Calculated properties

rev-vdW-DF2 gives the point defect S_Pt (q = 0) in SnPtS4 [P3m1] (24-atom cell, from the pure elements) a formation energy E_f of 2.36 eV.
MACE-MPA-0 (machine-learned potential) gives the point defect Ca_Mg (q = 0) in CaMgTe2 [P3m1] (under +1.2% of biaxial strain in the (0001) plane, 36-atom cell, from the pure elements) a formation energy E_f of -1.13 eV.
DFT-PBE gives a neutral Si-on-Ge antisite in GeSi2 [C2/m] (36-atom cell, Ge-rich) (remark: doubtful) a formation energy E_f of -0.05 eV.
DFT-PBE gives the point defect V_O (q = 0) (site 1 of 3) in monoclinic InGaO3 [C2/m] (30-atom cell, from the pure elements) a formation energy E_f of 3.78 eV.
PET-OMAD-S (machine-learned potential) gives a neutral Nb vacancy (next to 6 Se) in Nb2SSe3 [P3m1] (24-atom cell, from the pure elements) (remark: doubtful: it includes the strain energy of another functional's geometry) a formation energy E_f of 4.77 eV.
PET-OMat-S (machine-learned potential) gives the point defect V_Ni (q = 0) in Ru3Ni [P-6m2] (under +1% of biaxial strain in the (0001) plane, 36-atom cell, Ru-rich) a formation energy E_f of 2.01 eV.
DFT-PBE gives the point defect Al_Mo (q = 0) in NbMoAl10 [R-3] (48-atom cell, from the pure elements) a formation energy E_f of 2.28 eV.
WC predicts that the point defect V_Se (q = 0) (site 2 of 5) in Hg4ZnSe5 [Cm] (30-atom cell, from the pure elements) (remark: doubtful: it includes the strain energy of another functional's geometry) has a formation energy E_f of 2.29 eV.
PET-OMat-S (machine-learned potential) predicts that the point defect V_N (q = 0) in B2NP [P3m1] (36-atom cell, from the pure elements) has a formation energy E_f of 2.64 eV.
DFT-PBEsol gives the point defect Al_Ga (q = 0) (site 1 of 2) in InGaAlP3 [P3m1] (36-atom cell, from the pure elements) a formation energy E_f of -0.37 eV.
DFT-PBEsol predicts that a neutral Al-on-Cd antisite in Ti4CdAlC2 [P-6m2] (32-atom cell, from the pure elements) has a formation energy E_f of -0.41 eV.
DFT-PBE gives a neutral O interstitial in anatase TiO2 [I41/amd] (30-atom cell, O-rich) (remark: doubtful: it includes the strain energy of another functional's geometry) a formation energy E_f of 1.50 eV.
LAK predicts that a neutral S vacancy (site 4 of 4) in ZnS [R3m] (32-atom cell, Zn-rich) (remark: doubtful: it includes the strain energy of another functional's geometry) has a formation energy E_f of 1.59 eV.
WC gives the point defect V_Ge (q = 0) in GeSi2O6 [C2] (36-atom cell, from the pure elements) (remark: doubtful: it includes the strain energy of another functional's geometry) a formation energy E_f of 12.15 eV.
DFT-PBEsol gives the point defect Nb_Ti (q = 0) in HfTiNbN3 [Imm2] (30-atom cell, from the pure elements) a formation energy E_f of 1.37 eV.
PBE+D3(BJ) gives a neutral S interstitial in Sn2S3Se [P-1] (24-atom cell, from the pure elements) a formation energy E_f of 1.29 eV.